Simulation summary

According to DFT-LDA, AgAu3O4 [P1] (remark: doubtful: it includes the strain energy of another functional's geometry) has an energy per atom referenced to the P-1-ordered phase with 46% unlike pairs of 0.959 meV atom⁻¹.